Relaxed structures from a DFT study of interstitial H near the interface of pseudomorphic In0.5Ga0.5P on GaAs(001)

They can include metastable forms and reference structures, such as a clean host or a free molecule. Learned potentials proposed many of the starting structures, and made any amorphous part.

A periodic cell (As48Ga76HIn20P48, net moment 1 μB), relaxed in HSE06:
193
Lattice="11.3359 0 0 0 11.3359 0 0 0 33.8213" pbc="T T T"
Ga 2.834 2.832 0.613
Ga 8.502 2.832 0.614
Ga 0 5.667 0.645
Ga 5.668 5.667 0.645
Ga 2.834 8.5 0.614
Ga 8.502 8.5 0.613
Ga 0 11.334 0.646
Ga 5.668 11.335 0.645
As 1.407 1.438 2.046
As 7.075 1.438 2.046
As 4.262 4.23 2.046
As 9.93 4.23 2.046
As 1.407 7.106 2.046
As 7.075 7.106 2.046
As 4.262 9.898 2.046
As 9.93 9.898 2.046
Ga 2.838 0.004 3.441
Ga 8.506 0.004 3.44
Ga 2.838 5.673 3.439
Ga 8.506 5.671 3.44
Ga 0.004 2.838 3.482
Ga 5.673 2.838 3.48
Ga 0.004 8.506 3.481
Ga 5.672 8.506 3.481
As 4.252 1.415 4.876
As 9.918 1.414 4.878
As 1.427 4.266 4.876
As 7.094 4.263 4.878
As 4.25 7.083 4.878
As 9.919 7.082 4.877
As 1.426 9.932 4.878
As 7.094 9.932 4.877
Ga 0.007 0.008 6.296
Ga 5.676 0.009 6.296
Ga 2.844 2.846 6.288
Ga 8.509 2.842 6.294
Ga 0.008 5.677 6.296
Ga 5.675 5.676 6.296
Ga 2.841 8.511 6.294
Ga 8.509 8.511 6.291
As 1.427 1.432 7.703
As 7.092 1.428 7.713
As 4.26 4.26 7.712
As 9.928 4.26 7.711
As 1.423 7.096 7.713
As 7.092 7.097 7.709
As 4.259 9.929 7.712
As 9.926 9.926 7.711
Ga 2.845 0.021 9.123
Ga 8.511 0.011 9.13
Ga 0.017 2.847 9.123
Ga 5.679 2.848 9.13
Ga 2.845 5.683 9.13
Ga 8.512 5.683 9.126
Ga 0.008 8.514 9.13
Ga 5.68 8.515 9.126
As 4.263 1.434 10.547
As 9.94 1.431 10.537
As 1.428 4.263 10.546
As 7.098 4.265 10.544
As 4.263 7.105 10.545
As 9.927 7.099 10.548
As 1.423 9.944 10.535
As 7.093 9.929 10.549
Ga 2.847 8.54 11.947
Ga 0.009 0.014 11.966
Ga 5.681 0.017 11.963
Ga 2.849 2.853 11.967
Ga 8.531 2.851 11.95
Ga 0.012 5.682 11.962
Ga 5.683 5.687 11.959
Ga 8.512 8.516 11.97
As 1.434 1.426 13.382
As 7.13 1.422 13.359
As 4.264 4.28 13.378
As 9.932 4.268 13.385
As 1.431 7.124 13.351
As 7.1 7.092 13.388
As 9.922 9.942 13.389
As 4.25 9.953 13.385
Ga 5.717 2.851 14.744
Ga 2.841 0.032 14.832
Ga 8.513 0.017 14.829
Ga 0.022 2.844 14.788
Ga 2.85 5.73 14.777
Ga 8.52 5.679 14.821
Ga 0.012 8.516 14.781
Ga 5.673 8.527 14.775
As 9.948 1.444 16.236
As 4.321 1.468 16.179
As 7.093 4.244 16.217
As 1.419 4.316 16.161
As 4.276 7.129 16.215
As 9.936 7.12 16.222
As 1.412 9.911 16.226
As 7.071 9.914 16.223
Ga 3.026 3.071 17.494
Ga 5.669 0.02 17.633
Ga 0.011 5.687 17.626
Ga 5.717 5.718 17.616
Ga 11.236 11.228 17.637
Ga 8.508 2.838 17.66
Ga 2.839 8.51 17.659
Ga 8.471 8.482 17.654
H 2.056 1.938 18.422
P 7.143 1.341 18.962
P 9.876 4.333 18.954
P 4.277 4.425 18.963
P 1.473 7.017 18.96
P 7.152 7.01 18.974
P 9.791 9.935 18.974
P 4.193 10.006 18.963
P 1.138 0.979 19.298
In 5.656 2.828 20.366
Ga 2.836 5.683 20.39
Ga 8.502 5.653 20.401
In 5.658 8.494 20.378
In 11.318 8.488 20.384
Ga 8.477 11.324 20.409
In 11.252 2.838 20.456
Ga 2.824 11.216 20.499
P 4.11 1.416 21.793
P 1.547 4.228 21.787
P 7.2 4.219 21.805
P 4.122 7.09 21.815
P 9.786 7.077 21.813
P 7.191 9.893 21.814
P 9.734 1.409 21.856
P 1.523 9.817 21.882
Ga 2.825 2.819 23.23
In 11.332 5.643 23.212
In 5.663 5.652 23.209
Ga 8.491 8.486 23.238
In 5.648 11.325 23.217
In 11.321 11.319 23.218
Ga 8.456 2.815 23.268
Ga 2.824 8.44 23.288
P 1.52 1.404 24.636
P 4.129 4.235 24.638
P 9.793 4.233 24.642
P 7.188 7.069 24.642
P 4.128 9.9 24.649
P 9.792 9.902 24.648
P 7.163 1.397 24.667
P 1.513 7.037 24.674
In 5.644 2.823 26.081
In 11.326 2.818 26.064
Ga 2.827 5.634 26.072
Ga 8.495 5.655 26.053
In 5.662 8.488 26.07
In 11.323 8.485 26.071
Ga 2.823 11.322 26.054
Ga 8.488 11.318 26.06
P 4.121 1.39 27.483
P 9.797 1.392 27.475
P 1.518 4.236 27.486
P 7.189 4.251 27.475
P 4.132 7.058 27.476
P 9.796 7.059 27.48
P 1.519 9.916 27.474
P 7.189 9.914 27.483
Ga 2.823 2.816 28.881
Ga 8.495 2.824 28.868
In 5.664 5.659 28.92
In 11.33 5.656 28.919
Ga 2.828 8.49 28.868
Ga 8.496 8.489 28.875
In 5.66 11.325 28.919
In 11.329 11.325 28.917
P 1.533 1.427 30.314
P 7.205 1.433 30.305
P 4.12 4.216 30.307
P 9.786 4.216 30.307
P 1.537 7.1 30.306
P 7.205 7.1 30.311
P 4.118 9.884 30.307
P 9.788 9.885 30.308
In 5.666 2.829 31.743
In 11.331 2.829 31.745
Ga 2.832 5.662 31.698
Ga 8.5 5.661 31.7
In 5.665 8.497 31.744
In 11.334 8.496 31.743
Ga 2.831 11.327 31.701
Ga 8.499 11.33 31.698
P 4.19 1.326 33.14
P 9.856 1.326 33.141
P 1.474 4.333 33.14
P 7.142 4.333 33.141
P 4.189 6.994 33.141
P 9.858 6.994 33.14
P 1.474 9.999 33.142
P 7.142 10.001 33.14

A periodic cell (As48Ga76HIn20P48, charge -1), relaxed in HSE06:
193
Lattice="11.3359 0 0 0 11.3359 0 0 0 33.8213" pbc="T T T"
Ga 5.665 0.003 0.645
Ga 11.333 0.003 0.644
Ga 2.831 2.837 0.613
Ga 8.5 2.837 0.612
Ga 5.665 5.671 0.644
Ga 11.333 5.671 0.645
Ga 2.831 8.505 0.613
Ga 8.499 8.505 0.612
As 1.404 1.44 2.047
As 7.073 1.44 2.047
As 4.259 4.233 2.047
As 9.928 4.232 2.047
As 1.405 7.108 2.047
As 7.072 7.108 2.047
As 4.26 9.9 2.047
As 9.927 9.901 2.047
Ga 2.832 0.002 3.444
Ga 8.5 0.003 3.446
Ga 2.832 5.67 3.446
Ga 8.5 5.67 3.445
Ga 5.667 2.837 3.485
Ga 11.335 2.837 3.486
Ga 5.666 8.505 3.486
Ga 11.334 8.505 3.485
As 4.245 1.411 4.88
As 9.913 1.412 4.882
As 1.421 4.261 4.883
As 7.089 4.261 4.882
As 4.245 7.079 4.882
As 9.913 7.079 4.881
As 1.421 9.929 4.882
As 7.089 9.929 4.882
Ga 0 0.002 6.306
Ga 5.666 0.003 6.305
Ga 2.835 2.834 6.302
Ga 8.502 2.837 6.303
Ga 5.667 5.67 6.306
Ga 11.334 5.671 6.306
Ga 2.833 8.504 6.303
Ga 8.502 8.504 6.302
As 1.418 1.419 7.718
As 7.083 1.421 7.718
As 4.252 4.249 7.718
As 9.919 4.252 7.72
As 1.415 7.088 7.719
As 7.085 7.088 7.719
As 4.251 9.92 7.718
As 9.92 9.919 7.718
Ga 2.833 0 9.146
Ga 8.501 0.002 9.14
Ga 0.005 2.838 9.141
Ga 5.671 2.838 9.145
Ga 2.832 5.665 9.141
Ga 8.501 5.67 9.146
Ga 0 8.505 9.145
Ga 5.668 8.505 9.141
As 9.923 1.42 10.547
As 4.253 7.083 10.546
As 4.251 1.422 10.554
As 1.416 4.252 10.56
As 7.088 4.25 10.562
As 9.921 7.088 10.558
As 1.417 9.916 10.562
As 7.086 9.918 10.555
Ga 5.668 0.004 11.975
Ga 11.334 0.008 11.979
Ga 2.837 2.835 11.988
Ga 8.52 2.837 11.983
Ga 5.663 5.671 11.981
Ga 11.334 5.672 11.988
Ga 2.833 8.485 11.98
Ga 8.503 8.503 11.985
As 1.404 1.426 13.391
As 7.103 1.411 13.379
As 4.233 4.278 13.395
As 9.925 4.257 13.406
As 1.428 7.067 13.405
As 7.089 7.079 13.395
As 4.247 9.915 13.373
As 9.915 9.931 13.394
Ga 8.5 0.001 14.843
Ga 0.055 2.896 14.848
Ga 5.679 2.85 14.759
Ga 8.505 5.667 14.84
Ga 0.002 8.5 14.793
Ga 5.671 8.511 14.797
Ga 2.818 11.325 14.793
Ga 2.78 5.62 14.892
As 4.291 1.401 16.122
As 9.936 1.453 16.208
As 7.068 4.233 16.232
As 4.252 7.112 16.208
As 9.946 7.094 16.23
As 1.405 9.903 16.224
As 7.08 9.894 16.241
As 1.523 4.119 16.355
Ga 5.65 0.031 17.627
Ga 0.051 5.624 17.583
Ga 5.673 5.708 17.625
Ga 11.305 11.33 17.621
Ga 8.514 2.834 17.665
Ga 2.839 8.503 17.666
Ga 8.513 8.493 17.657
Ga 3.188 2.509 18.003
P 9.865 4.353 18.947
P 1.388 1.292 18.997
P 7.157 1.343 18.954
H 4.218 1.567 18.962
P 4.225 4.444 18.996
P 1.454 7.018 18.951
P 7.148 7.019 18.963
P 4.188 10.009 18.954
P 9.855 9.993 18.961
In 5.616 2.811 20.336
Ga 2.827 0.017 20.392
Ga 8.504 0.01 20.386
In 11.313 2.854 20.369
Ga 2.824 5.719 20.398
Ga 8.493 5.661 20.393
In 5.659 8.514 20.36
In 11.334 8.509 20.372
P 4.109 1.436 21.838
P 9.789 1.437 21.809
P 1.543 4.247 21.793
P 7.201 4.218 21.788
P 4.127 7.122 21.817
P 9.786 7.102 21.797
P 1.543 9.898 21.814
P 7.203 9.917 21.797
In -0.001 0 23.196
In 5.66 0.006 23.21
Ga 2.824 2.842 23.238
Ga 8.493 2.844 23.223
In 5.673 5.661 23.183
In 11.332 5.67 23.194
Ga 2.826 8.509 23.24
Ga 8.493 8.507 23.217
P 1.516 1.422 24.643
P 7.195 1.422 24.64
P 4.135 4.264 24.637
P 9.804 4.257 24.636
P 1.522 7.083 24.641
P 7.19 7.086 24.63
P 4.134 9.924 24.649
P 9.799 9.925 24.633
Ga 2.827 0.008 26.045
Ga 8.497 0.004 26.042
Ga 2.83 5.672 26.046
Ga 8.497 5.674 26.037
In 5.661 2.84 26.051
In 11.326 2.839 26.058
In 5.664 8.501 26.054
In 11.328 8.507 26.05
P 4.133 1.413 27.472
P 9.799 1.409 27.474
P 1.525 4.264 27.473
P 7.193 4.266 27.468
P 4.134 7.078 27.474
P 9.8 7.079 27.469
P 1.523 9.933 27.47
P 7.193 9.931 27.47
In 5.664 0.004 28.905
In 11.331 0.003 28.907
Ga 2.829 2.838 28.863
Ga 8.495 2.838 28.861
In 5.664 5.67 28.907
In 11.331 5.672 28.906
Ga 2.829 8.507 28.861
Ga 8.498 8.505 28.861
P 1.539 1.444 30.304
P 7.205 1.444 30.303
P 4.122 4.23 30.304
P 9.789 4.231 30.302
P 1.538 7.113 30.303
P 7.207 7.112 30.303
P 4.121 9.899 30.302
P 9.789 9.898 30.303
Ga 2.83 0.003 31.694
Ga 8.498 0.004 31.693
In 5.664 2.837 31.738
In 11.332 2.838 31.736
Ga 2.83 5.672 31.694
Ga 8.498 5.671 31.694
In 5.664 8.506 31.736
In 11.332 8.505 31.737
P 4.189 1.333 33.139
P 9.857 1.334 33.138
P 1.473 4.34 33.138
P 7.141 4.34 33.139
P 4.189 7.002 33.138
P 9.857 7.002 33.139
P 1.473 10.008 33.139
P 7.141 10.008 33.138

A periodic cell (As48Ga76HIn20P48, charge -1), relaxed in HSE06:
193
Lattice="11.3359 0 0 0 11.3359 0 0 0 33.8213" pbc="T T T"
Ga -0.001 0.001 0.644
Ga 5.667 0 0.646
Ga 2.832 2.835 0.613
Ga 8.501 2.835 0.612
Ga 5.667 5.668 0.644
Ga 11.335 5.668 0.645
Ga 2.833 8.503 0.612
Ga 8.5 8.502 0.613
As 1.405 1.438 2.049
As 7.074 1.438 2.049
As 4.26 4.231 2.049
As 9.928 4.23 2.049
As 1.405 7.106 2.048
As 7.073 7.105 2.049
As 4.26 9.898 2.049
As 9.928 9.899 2.048
Ga 2.832 -0.001 3.445
Ga 8.501 -0.001 3.444
Ga 2.832 5.668 3.444
Ga 8.5 5.667 3.445
Ga 5.666 2.833 3.485
Ga 11.334 2.833 3.485
Ga 5.666 8.501 3.485
Ga 11.334 8.502 3.485
As 4.245 1.408 4.882
As 9.912 1.408 4.883
As 1.421 4.258 4.882
As 7.088 4.257 4.883
As 4.244 7.076 4.883
As 9.913 7.076 4.883
As 1.42 9.925 4.883
As 7.089 9.926 4.882
Ga 2.832 2.833 6.3
Ga 8.5 2.832 6.302
Ga 5.666 5.666 6.305
Ga 11.334 5.667 6.304
Ga 2.832 8.5 6.301
Ga 8.5 8.501 6.301
Ga 5.667 11.334 6.304
Ga 11.333 11.334 6.305
As 1.414 1.417 7.717
As 7.082 1.416 7.719
As 4.25 4.247 7.719
As 9.918 4.247 7.718
As 1.415 7.084 7.72
As 7.083 7.085 7.718
As 4.251 9.915 7.717
As 9.918 9.915 7.72
Ga 5.666 2.831 9.142
Ga 11.334 2.832 9.141
Ga 2.831 5.664 9.143
Ga 8.5 5.665 9.14
Ga 5.666 8.499 9.141
Ga 11.335 8.5 9.142
Ga 2.832 11.333 9.137
Ga 8.499 11.333 9.143
As 4.248 1.414 10.552
As 9.918 1.416 10.554
As 1.413 4.246 10.558
As 7.083 4.247 10.555
As 4.25 7.083 10.554
As 9.917 7.083 10.554
As 1.417 9.916 10.553
As 7.082 9.913 10.557
Ga 2.831 2.826 11.981
Ga 8.501 2.832 11.982
Ga 5.667 5.665 11.978
Ga 11.331 5.665 11.98
Ga 2.833 8.499 11.979
Ga 8.501 8.495 11.983
Ga -0.001 11.334 11.975
Ga 5.662 11.332 11.977
As 1.416 1.406 13.393
As 7.086 1.405 13.385
As 4.244 4.253 13.385
As 9.911 4.255 13.397
As 1.418 7.078 13.387
As 7.089 7.071 13.396
As 4.245 9.918 13.393
As 9.917 9.921 13.387
Ga 0.007 2.842 14.806
Ga 5.661 2.826 14.792
Ga 2.825 5.66 14.826
Ga 8.497 5.66 14.847
Ga -0.001 8.499 14.801
Ga 5.677 8.504 14.805
Ga 2.83 11.329 14.834
Ga 8.497 11.328 14.825
As 4.258 1.426 16.212
As 9.916 1.436 16.21
As 1.42 4.232 16.231
As 7.066 4.219 16.236
As 4.261 7.09 16.209
As 9.928 7.1 16.233
As 1.403 9.892 16.236
As 7.084 9.904 16.229
Ga 0.003 5.661 17.636
Ga 5.659 5.667 17.642
Ga 11.296 11.322 17.627
Ga 5.651 0.001 17.652
Ga 2.85 2.804 17.691
Ga 8.502 2.822 17.677
Ga 2.824 8.459 17.661
Ga 8.502 8.5 17.672
P 1.379 1.378 18.911
P 4.227 9.912 18.912
P 7.154 1.328 18.969
P 4.189 4.347 18.968
P 9.858 4.336 18.962
P 1.452 7 18.975
P 7.143 6.997 18.963
P 9.868 9.978 18.978
H 4.178 1.372 19.095
Ga 3.182 0.369 20.06
In 5.634 2.805 20.371
In 11.309 2.839 20.395
Ga 2.831 5.674 20.399
Ga 8.511 5.677 20.403
In 5.665 8.474 20.391
In 0.068 8.56 20.433
Ga 8.511 11.334 20.398
P 1.672 10.01 21.711
P 9.799 1.412 21.824
P 1.541 4.233 21.811
P 7.217 4.236 21.788
P 4.113 7.094 21.821
P 9.811 7.12 21.791
P 7.203 9.905 21.804
P 4.159 1.482 21.928
Ga 8.501 2.836 23.221
In -0.001 5.679 23.202
In 5.673 5.659 23.195
Ga 2.783 8.546 23.186
Ga 8.509 8.506 23.224
In 0.064 11.286 23.155
In 5.674 11.32 23.246
Ga 2.82 2.853 23.285
P 9.806 4.255 24.636
P 1.532 7.095 24.633
P 7.197 7.086 24.633
P 4.125 9.903 24.648
P 9.819 9.933 24.623
P 1.509 1.411 24.653
P 7.209 1.42 24.651
P 4.141 4.275 24.663
Ga 2.833 0.003 26.044
Ga 8.518 0.003 26.042
Ga 8.501 5.672 26.039
In 11.333 8.505 26.045
In 5.667 2.835 26.058
In 11.326 2.835 26.06
Ga 2.832 5.69 26.053
In 5.665 8.498 26.055
P 4.137 1.408 27.475
P 9.805 1.41 27.484
P 1.528 4.266 27.471
P 7.198 4.264 27.473
P 4.139 7.082 27.486
P 9.806 7.078 27.469
P 1.526 9.929 27.472
P 7.202 9.93 27.465
In 0.003 0 28.91
In 5.671 0 28.903
Ga 2.832 2.838 28.86
Ga 8.499 2.837 28.866
In 5.668 5.668 28.911
In 11.334 5.671 28.905
Ga 2.831 8.509 28.866
Ga 8.501 8.504 28.859
P 1.544 1.444 30.306
P 7.208 1.442 30.307
P 4.124 4.228 30.307
P 9.792 4.231 30.306
P 1.541 7.111 30.306
P 7.211 7.111 30.305
P 4.126 9.9 30.306
P 9.792 9.896 30.305
Ga 2.835 0.003 31.695
Ga 8.501 0.001 31.694
In 5.665 2.834 31.738
In 11.335 2.836 31.736
Ga 2.832 5.67 31.694
Ga 8.501 5.67 31.695
In 5.667 8.503 31.736
In 11.334 8.503 31.737
P 4.191 1.332 33.144
P 9.859 1.332 33.14
P 1.475 4.338 33.141
P 7.143 4.338 33.14
P 4.191 7 33.14
P 9.858 7 33.142
P 1.475 10.006 33.14
P 7.143 10.006 33.141

A periodic cell (As96Ga152HIn40P96, charge +1), relaxed in HSE06:
385
Lattice="11.3359 11.3359 0 -11.3359 11.3359 0 0 0 33.8213" pbc="T T T"
Ga 0 0 0.644
Ga -2.834 2.834 0.612
Ga 2.833 2.834 0.613
Ga -5.668 5.668 0.644
Ga 0 5.668 0.645
Ga 5.667 5.668 0.646
Ga -8.502 8.502 0.612
Ga -2.835 8.501 0.612
Ga 2.833 8.501 0.614
Ga 8.501 8.502 0.613
Ga -5.669 11.336 0.645
Ga -0.001 11.335 0.645
Ga 5.668 11.336 0.645
Ga -2.835 14.169 0.613
Ga 2.834 14.17 0.612
Ga -0.001 17.003 0.645
As 1.405 1.439 2.047
As -1.407 4.23 2.047
As -4.263 7.107 2.047
As 1.405 7.106 2.048
As 7.073 7.107 2.047
As -7.075 9.898 2.047
As -1.407 9.898 2.047
As 4.261 9.898 2.048
As -4.263 12.774 2.047
As 1.405 12.775 2.047
As 7.074 12.775 2.047
As -7.075 15.566 2.048
As -1.407 15.566 2.047
As 4.262 15.566 2.046
As 1.405 18.443 2.046
As -1.407 21.234 2.047
Ga -2.834 5.669 3.44
Ga 2.834 5.669 3.441
Ga -8.502 11.337 3.44
Ga -2.835 11.337 3.44
Ga 2.834 11.338 3.441
Ga 8.502 11.338 3.44
Ga -2.834 17.005 3.441
Ga 2.834 17.006 3.439
Ga 0 2.835 3.482
Ga -5.668 8.503 3.482
Ga 0 8.503 3.483
Ga 5.668 8.504 3.483
Ga -5.668 14.171 3.483
Ga 0 14.171 3.483
Ga 5.669 14.172 3.482
Ga 0 19.839 3.482
As -4.246 4.262 4.88
As 1.421 4.261 4.881
As -1.423 7.079 4.881
As 4.245 7.079 4.881
As -9.914 9.929 4.88
As -4.247 9.929 4.881
As 1.421 9.929 4.88
As 7.09 9.93 4.881
As -7.091 12.747 4.881
As -1.423 12.747 4.88
As 4.246 12.749 4.88
As 9.914 12.748 4.881
As -4.247 15.597 4.881
As 1.423 15.598 4.879
As -1.422 18.415 4.88
As 4.246 18.415 4.88
Ga 0 0.003 6.298
Ga -2.834 2.838 6.295
Ga 2.834 2.837 6.295
Ga -5.667 5.672 6.298
Ga 0 5.671 6.298
Ga 5.668 5.671 6.298
Ga -8.501 8.505 6.295
Ga -2.835 8.505 6.295
Ga 2.834 8.506 6.294
Ga 8.504 8.506 6.294
Ga -5.668 11.338 6.298
Ga -0.001 11.338 6.298
Ga 5.669 11.341 6.298
Ga -2.833 14.173 6.294
Ga 2.836 14.176 6.293
Ga 0.002 17.007 6.297
As 1.416 1.422 7.717
As -1.417 4.254 7.718
As 4.251 4.253 7.717
As -4.252 7.09 7.718
As 1.415 7.092 7.716
As 7.085 7.091 7.714
As -7.084 9.92 7.718
As -1.418 9.92 7.718
As 4.251 9.923 7.715
As 9.921 9.922 7.717
As -4.251 12.757 7.716
As 1.417 12.761 7.711
As 7.084 12.76 7.717
As -1.415 15.589 7.715
As 4.253 15.591 7.718
As 1.418 18.426 7.717
Ga 0 2.838 9.131
Ga -2.835 5.673 9.134
Ga 2.835 5.676 9.129
Ga -5.668 8.505 9.134
Ga -0.001 8.506 9.133
Ga 5.671 8.51 9.128
Ga -8.502 11.34 9.131
Ga -2.835 11.339 9.134
Ga 2.835 11.346 9.127
Ga 8.502 11.341 9.13
Ga -5.665 14.175 9.13
Ga 0.004 14.175 9.128
Ga 5.67 14.177 9.134
Ga -2.831 17.01 9.128
Ga 2.836 17.01 9.134
Ga 0.001 19.841 9.131
As 4.253 7.096 10.548
As 1.413 9.931 10.545
As -1.411 12.758 10.547
As -4.248 15.592 10.548
As -1.418 1.425 10.553
As -4.251 4.256 10.558
As 1.416 4.257 10.551
As -7.083 7.093 10.559
As -1.419 7.091 10.557
As -9.917 9.92 10.553
As -4.253 9.921 10.557
As 7.086 9.924 10.552
As -7.082 12.759 10.551
As 4.252 12.762 10.552
As 1.42 15.589 10.551
As -1.414 18.427 10.552
Ga -2.834 2.839 11.974
Ga 2.84 2.846 11.96
Ga -5.669 5.673 11.973
Ga -0.002 5.67 11.967
Ga 5.677 5.683 11.956
Ga -8.502 8.508 11.976
Ga -2.836 8.507 11.976
Ga 2.84 8.526 11.954
Ga 8.505 8.508 11.966
Ga -5.672 11.339 11.969
Ga 0 11.344 11.97
Ga 5.67 11.345 11.963
Ga 11.329 11.333 11.959
Ga -2.821 14.18 11.959
Ga 2.835 14.175 11.972
Ga 0.004 17.007 11.962
As -1.421 4.262 13.402
As 4.252 4.273 13.38
As -4.247 7.083 13.398
As 1.412 7.113 13.366
As -7.093 9.936 13.405
As -1.425 9.936 13.393
As 4.246 9.94 13.386
As 9.915 9.93 13.392
As -4.227 12.744 13.374
As -9.913 12.751 13.373
As 1.423 12.751 13.391
As 7.089 12.751 13.391
As -1.414 15.598 13.386
As 4.246 15.598 13.394
As -4.242 18.421 13.388
As 1.426 18.411 13.39
Ga -5.624 14.194 14.747
Ga -0.005 2.806 14.774
Ga -2.839 5.672 14.838
Ga 2.85 5.733 14.777
Ga -5.673 8.503 14.797
Ga -0.002 8.519 14.792
Ga 5.675 8.521 14.774
Ga -8.533 11.343 14.821
Ga -2.832 11.342 14.838
Ga 2.836 11.345 14.829
Ga 8.497 11.338 14.822
Ga 0.003 14.174 14.788
Ga 5.666 14.172 14.79
Ga -2.82 17.013 14.816
Ga 2.833 17.002 14.833
Ga 0 19.832 14.779
As -1.41 1.431 16.238
As 1.369 4.307 16.171
As -7.075 7.103 16.233
As -1.413 7.121 16.227
As 4.271 7.129 16.222
As -4.271 9.907 16.234
As 1.407 9.909 16.227
As 7.075 9.903 16.228
As -7.033 12.77 16.195
As -1.402 12.778 16.229
As 4.262 12.778 16.231
As -4.245 15.578 16.222
As 1.407 15.566 16.232
As 7.072 15.567 16.231
As -1.402 18.443 16.228
As 1.403 21.223 16.232
Ga 3.187 3.257 17.323
Ga 5.73 5.731 17.613
Ga 0.002 11.342 17.637
Ga 5.668 11.34 17.632
Ga 0 17.002 17.633
Ga 5.665 17.001 17.639
Ga -0.113 22.549 17.615
Ga -0.011 5.712 17.655
Ga -2.84 8.512 17.673
Ga 2.84 8.524 17.66
Ga 8.482 8.482 17.657
Ga -5.653 11.339 17.668
Ga -2.822 14.178 17.662
Ga 2.834 14.171 17.668
Ga 8.492 14.168 17.666
Ga 2.831 19.824 17.671
H -9.208 13.049 18.24
P -1.477 4.343 18.951
P 4.278 4.425 18.999
P -4.194 7 18.963
P 1.475 7.028 18.962
P 9.805 9.942 18.991
P -7.144 9.992 18.967
P -1.474 10.008 18.963
P 4.196 10.011 18.965
P -4.178 12.673 18.965
P 1.474 12.672 18.966
P 7.139 12.67 18.966
P -1.471 15.67 18.967
P 4.194 15.669 18.966
P 1.473 18.329 18.968
P -4.181 18.351 18.983
P -10.083 12.404 19.159
In -0.046 2.876 20.41
Ga -2.837 5.672 20.409
Ga 2.816 5.711 20.412
In -5.664 8.49 20.381
In -0.006 8.517 20.383
In 5.662 8.512 20.377
Ga -2.826 11.332 20.415
Ga 2.833 11.341 20.407
Ga 8.48 11.332 20.414
In -5.655 14.14 20.38
In 0.002 14.168 20.376
In 5.665 14.17 20.377
Ga -2.833 16.989 20.413
Ga 2.835 16.997 20.411
In -0.01 19.803 20.384
Ga -8.487 11.22 20.496
P -4.121 4.227 21.803
P 1.555 4.234 21.793
P -1.541 7.103 21.802
P 4.127 7.111 21.811
P -4.126 9.897 21.803
P 1.544 9.905 21.806
P 7.202 9.898 21.817
P -7.223 12.758 21.797
P -1.542 12.772 21.807
P 4.126 12.772 21.806
P 9.784 12.76 21.815
P -4.136 15.559 21.808
P 1.542 15.564 21.807
P -1.552 18.421 21.819
P 4.127 18.43 21.809
P -9.815 9.835 21.86
In 0 5.668 23.205
In 5.663 5.664 23.21
Ga -2.834 8.499 23.242
Ga 2.829 8.507 23.246
Ga 8.496 8.495 23.246
In -5.668 11.327 23.21
In 0 11.337 23.21
In 5.66 11.337 23.214
In 11.328 11.326 23.223
Ga -8.504 14.161 23.243
Ga -2.838 14.163 23.244
Ga 2.834 14.167 23.243
Ga 8.494 14.164 23.249
In -0.001 16.989 23.215
In 5.672 16.995 23.208
Ga 2.837 19.795 23.277
P 4.134 4.249 24.636
P -1.527 4.251 24.634
P -4.138 7.075 24.637
P 1.529 7.077 24.637
P -7.198 9.914 24.641
P -1.53 9.921 24.637
P 4.135 9.923 24.644
P 9.799 9.914 24.647
P -9.809 12.742 24.639
P -4.143 12.741 24.639
P 1.529 12.746 24.641
P 7.193 12.743 24.645
P -1.536 15.582 24.643
P 4.14 15.587 24.641
P -4.145 18.41 24.642
P 1.524 18.388 24.662
In -0.002 2.831 26.06
Ga -2.832 5.665 26.057
Ga 2.831 5.663 26.058
In -5.666 8.495 26.062
In -0.002 8.499 26.058
In 5.664 8.498 26.062
Ga -8.502 11.329 26.06
Ga -2.836 11.33 26.059
Ga 2.831 11.334 26.062
Ga 8.497 11.331 26.064
In -5.671 14.165 26.059
In -0.002 14.163 26.062
In 5.665 14.166 26.064
Ga -2.838 16.998 26.061
Ga 2.836 16.986 26.072
In -0.003 19.83 26.065
P -4.137 4.254 27.471
P 1.528 4.253 27.472
P -1.53 7.075 27.471
P 4.135 7.074 27.472
P -9.808 9.92 27.472
P -4.139 9.92 27.473
P 1.527 9.921 27.473
P 7.194 9.92 27.476
P -7.2 12.742 27.472
P -1.533 12.741 27.473
P 4.137 12.743 27.476
P 9.806 12.743 27.472
P -4.143 15.588 27.473
P 1.527 15.581 27.481
P -1.534 18.408 27.475
P 4.139 18.409 27.474
In -5.666 5.664 28.911
In -0.001 5.665 28.91
In 5.665 5.665 28.91
Ga -2.834 8.498 28.874
Ga 2.832 8.498 28.874
Ga 8.499 8.497 28.876
In -5.669 11.332 28.909
In -0.002 11.332 28.91
In 5.666 11.332 28.912
Ga -8.503 14.166 28.874
Ga -2.837 14.165 28.874
Ga 2.833 14.162 28.88
Ga 8.502 14.167 28.874
In -0.002 16.999 28.912
Ga 2.834 19.833 28.874
In -0.001 22.668 28.91
P -1.543 4.229 30.304
P 4.123 4.228 30.304
P -4.125 7.102 30.305
P 1.541 7.101 30.304
P -7.212 9.897 30.304
P -1.544 9.896 30.305
P 4.123 9.896 30.305
P 9.792 9.896 30.304
P -9.795 12.769 30.304
P -4.128 12.769 30.304
P 1.539 12.766 30.308
P 7.21 12.77 30.304
P -1.545 15.563 30.305
P 4.126 15.564 30.305
P -4.129 18.437 30.305
P 1.541 18.437 30.304
In 0 2.832 31.735
Ga -2.834 5.666 31.703
Ga 2.833 5.666 31.703
In -5.668 8.5 31.735
In 0 8.5 31.736
In 5.667 8.5 31.737
Ga -8.503 11.334 31.702
Ga -2.835 11.334 31.703
Ga 2.833 11.332 31.705
Ga 8.502 11.334 31.703
In -5.669 14.168 31.736
In -0.002 14.168 31.736
In 5.668 14.168 31.736
Ga -2.836 17.001 31.703
Ga 2.834 17.002 31.702
In -0.001 19.836 31.735
P -4.194 4.334 33.139
P 1.473 4.334 33.14
P -1.474 7 33.14
P 4.193 7 33.14
P -9.863 10.002 33.139
P -4.196 10.002 33.139
P 1.472 10.001 33.141
P 7.141 10.002 33.139
P -7.143 12.668 33.139
P -1.476 12.668 33.14
P 4.194 12.667 33.139
P 9.862 12.668 33.139
P -4.196 15.669 33.14
P 1.473 15.67 33.139
P -1.475 18.336 33.139
P 4.194 18.336 33.139
